Computed values

crystal  space group  theory  V/N [A^3/atom]
MoRu2RhAl2  P4mm  HSE  13.5
Mg5ZnTe6  P-31m  HISS+SOC  25.7
Na2SrSnI6  R3, rhombohedral  PBEsol+D3  38.4
SbAl2B2As5  R3m, rhombohedral  MACE-MPA-0 (machine-learned potential)  21.1